Simulation summary

orthorhombic CoLa₂O₄ (space group Cmce) was studied in r2SCAN+U, where its compression modulus equals 135 GPa. La₄Sb₃S (space group R3̄m) was studied in r2SCAN+rVV10, where its compression modulus equals 63 GPa. Ni₂MnTi₃P₆O₂₄ (space group R3) was studied in r2SCAN+U, where its compression modulus equals 134 GPa. Mn₂SiB₂ (space group Cmmm) was studied in DFT (r2SCAN), where its compression modulus equals 176 GPa.